DFT results

## cassiterite (stannic oxide), Si_Sn center, charge +1, spin 1/2, about C2v symmetry, nucleus: Sn with 6 O at 2.06 to 2.11 Å, 4.85 Å from the atom with the most spin
HSE results
remark: the isotropic part lacks core polarization
smallest-magnitude ¹¹⁹Sn A-tensor principal component: 7.71 MHz
principal ¹¹⁹Sn hyperfine coupling constant of intermediate magnitude: 7.73 MHz
largest-magnitude principal value of the ¹¹⁹Sn hyperfine tensor: 8.79 MHz